Calculated properties

We ran MACE-MPA-0 (machine-learned potential) on Ti₃Co₃Ge₂Si [P-6, #174] (remark: without LO-TO splitting) and found that its ω_max(Γ) is 409 cm-1.